Crystal	Space group	Case	Functional	Remark	Result
diamond cubic Si	#227	substitutional platinum dopant paired with a substitutional sulfur dopant, charge +1, spin 1/2, about C1 symmetry, nucleus: Si with 4 Si at 2.35 to 2.37 Å, 5.92 Å from the atom with the most spin	DD-PBE0 on HSE06 geometries	the isotropic part lacks core polarization	isotropic part of the ²⁹Si hyperfine tensor -22.2 MHz; ²⁹Si dipolar hyperfine coupling T (A∥ = a_iso + 2T) -3.79 MHz
vacant Ga site near the interface of pseudomorphic Al₀.₂₅Ga₀.₇₅N on GaN(0001)	-	1.6 Å into Al₀.₂₅Ga₀.₇₅N from interface 1, Ga-face (0001) GaN against Al₀.₂₅Ga₀.₇₅N, site bonded to 4 N	TASK	one site in one model; a broken-symmetry spin state; the same calculation in HSE06 missed its lab check	Hubbard U of the defect level, U_eff, with q = 0 as the middle charge state 0.86 eV
pristine Re(0001)	-	ordered monolayer of the thiol C12H26S (R-SH → RS* + ½ H2, R = dodecyl), 5.08 molecules per square nanometre, with 1 in the computational cell	rev-vdW-DF2	not checked against measurements	reaction energy per molecule relative to the uncoated surface and gas-phase molecules (negative = favorable) -2.83 eV; area-normalized reaction energy with respect to the uncoated substrate and the vapor (negative values favorable) -14.4 eV/nm²; φ (uncoated substrate) 5.29 eV
rutile SnO₂	-	sulfur substituting for oxygen, charge +1, spin 1/2, about C2v symmetry, nucleus: Sn with 6 O at 2.06 to 2.10 Å, 3.75 Å from the atom with the most spin, mean of 2 alike	DFT-HSE06	this charge is never the stable one	Voronoi atomic spin population ρ -0.001 electrons
homogeneous gas reaction in which Al(C₂H₅)F₂ and Zn(C₂H₅)₂ swap ligands to yield Al(C₂H₅)₂F and Zn(C₂H₅)F	-	-	collision-limit rate theory on ωB97M-V//ωB97X-D3(BJ)	not checked against measurements; no saddle was found, and the real rate may be far lower; one step's saddle wasn't found in DFT	log10 of an upper bound on the fraction of collisions that lead to reaction at 100 °C in the high-pressure limit -10.6; log10 of an upper bound on the fraction of collisions that lead to reaction at 200 °C in the high-pressure limit -8.4; log10 of an upper bound on the fraction of collisions that lead to reaction at 300 °C in the high-pressure limit -6.9; log10 of an upper bound on the fraction of collisions that lead to reaction at 400 °C in the high-pressure limit -5.9
antipolar orthorhombic (Pbca) ZrO2 with Mg on 3.12% of the cation sites, compensating vacancies on 1.56% of the O sites and uncompensated vacancies on 1.56% of the O sites	-	stress-free, one quasi-random Zr31MgO62 cell	DFT (LDA)	not checked against measurements	total energy difference with respect to the polar Pca2_1 polymorph -9.5 meV per formula unit
HfO₂/SiO₂ on strained Si₀.₇₅Ge₀.₂₅(001) with the in-plane lattice constant of Si	-	Si dangling bond (backed by one Ge, one O and one Si) with added S (charge +1; at the Si0.75Ge0.25/SiO2 interface at the channel's upper face; nearest its centre are S at 1.0 Å, Si at 1.0 Å and O at 2.3 Å) in a stack	PBEsol on HSE06 geometries	atoms' shifts narrowly missed their lab check; one small model of the interface; the alloy is an ordered stand-in; the defect has rebonded away from its first site	initial-state Si 2p XPS shift produced by the defect at a single atomic site 3.3 Å from its center 0.90 eV; initial-state Si 2p XPS shift produced by the defect at a single atomic site 3.5 Å from its center 0.92 eV; initial-state O 1s XPS shift produced by the defect at a single atomic site 3.7 Å from its center 0.15 eV; initial-state O 1s XPS shift produced by the defect at a single atomic site 3.8 Å from its center 0.49 eV; initial-state contribution to the defect-induced Si 2p binding-energy shift ΔEB of an individual atom 3.9 Å from the defect center (algebraically lower of 2 distinct shifts at that distance) 0.08 eV; defect-induced ΔEB(Si 2p) (initial state, averaged over 2 atoms 3.9 Å from the defect center, higher of 2 distinct values there) 0.29 eV
SiH3N(CH3)2 adsorbed on Si-terminated CoSi2(111) precovered with 2.7 Me-amd per nm²	-	1.49 nm² cell, Me-amd: N,N'-dimethylacetamidinate	optB88-vdW//rev-vdW-DF2	the same calculation in rev-vdW-DF2 missed its lab check on clean surfaces; an adsorbed state may be short-lived; the layer has a lower arrangement that the search missed; the clean surface's cell may differ in width; it binds differently on the clean surface	adsorption energy relative to that on the clean surface (positive = destabilized) 0.45 eV
NH₂_Te defect in free-standing single-layer 2H-MoTe₂	-	-	r²SCAN+rVV10	a lower bound, as the guest's own compounds aren't counted; not checked against measurements	E_f(q=0) under Mo-rich conditions with N and H from N₂ and H₂ gas, respectively 0.07 eV; E_f(q=0) under Te-rich conditions with N and H from N₂ and H₂ gas, respectively 0.41 eV
baddeleyite-type HfO₂	-	silicon substituting for hafnium paired with an interstitial hydrogen atom, overall spin moment 1 μB when the defect charge is 0, 0 μB when it is -1	DFT-HSE06	one charge is never the lowest (negative U); such energies were too low in their lab check	classical (Franck-Condon) emission energy for radiative electron capture at charge 0 0.61 eV; vertical photoionization energy for electron emission from charge state -1 5.50 eV
bare Cu2O(111)	-	C atom (bonded to H, 2 C and Ru, and to Cu of the surface; one of 2 alike) of intact adsorbed Ru(EtCp)2, coverage 0.81 per nm²	r²SCAN on r²SCAN+rVV10 geometries	another termination may be more stable; the surface is metastable, as it has a lower form	Bader atomic charge q(C) in the electronic ground state -0.30 e; atoms-in-molecules (AIM) charge on C with the core vacancy present and its charge counted -1.24 e; adsorbate's uptake of Bader electrons in response to core ionisation (overstates the charge transfer) 0.23
a-SiO₂ (4.1 OH/nm²)	-	band of the torsion of OH bonded to Si (one mode per cell) at the reacting site after the step O-H* + HfCl4 → O-HfCl3* + HCl, 1.5 nm² surface cell	rev-vdW-DF2	not checked against measurements; one small patch, and a learned potential made the glass; the product may have lower forms; less sure, as it couples to atoms that were held	per-cell infrared absorption intensity for light polarized normal to the surface 1.2 km/mol
metal–ferroelectric–metal stack (P4mm PbZr₀.₅Ti₀.₅O₃ (001) film, TiC (001) electrodes, short-circuited)	-	16 cation planes thick, ending in (Zr,Ti)O2 below and PbO above, ordered alloy, rock-salt TiC strained to fit the film, abrupt single-domain model, polarized away from the top interface, planes counted from the interface that the polarization points away from	r²SCAN+rVV10	not checked against measurements; the electrode is strained by up to 7.7%	Bader charge averaged over the cations in cation plane 1 1.33 e; Bader charge averaged over the cations in cation plane 2 2.47 e; Bader charge averaged over the cations in cation plane 3 1.40 e; Bader charge averaged over the cations in cation plane 4 2.47 e; Bader charge averaged over the cations in cation plane 5 1.40 e; Bader charge averaged over the cations in cation plane 6 2.47 e
second transition state in the aqueous cleavage of the Ge-H bond of GeH(SiH3)2-H (a cluster model of SiGe) by OH⁻ with N(CH3)4⁺	-	3 further explicit waters, etchant at 1 mol/L, its parts already together, direct path with no adduct; at this point: H transfer	ωB97M-V/SMD//B3LYP-D4	-	IAO atomic charge at the Ge centre 0.46 e; intrinsic atomic orbital (IAO) charge of the departing hydrogen -0.49 e
In-Ga-Zn oxide (amorphous, 2:1:3 metal atomic ratio)	-	O atom (neighbours Zn at 1.89 Å (which has 4 O), Ga at 2.10 Å (5 O), In at 2.19 Å (5 O), In at 2.37 Å (6 O), Zn at 2.50 Å (5 O)), sample 5, generated by quenching, no defect introduced, smeared by 1 eV, energy axis anchored to the peak position measured for ZnO	r²SCAN with a full core hole	such values missed their lab check; a learned potential made the glass	oxygen K-edge XAS onset (0.25 Mb cross-section threshold) 531.66 eV; center of mass of the O K-edge XAS spectrum between 528 and 548 eV 538.45 eV; O K-edge XANES peak energy (peak 1 of 2) 533.4 eV; absorption peak position E_peak at the O K edge (peak 2 of 2) 539.7 eV
HfSiO4	I41/amd	F on O's site next to N on O's site, charge +1, spin 1/2, about Cs symmetry, nucleus: O with 1 Si at 1.63 Å and 2 Hf at 2.11 to 2.29 Å, 2.76 Å from the atom with the most spin, mean of 2 alike	DFT-HSE06	the sign means little, as η is near 1	nuclear quadrupole coupling constant of ¹⁷O -2.78 MHz; electric field gradient asymmetry parameter 0.91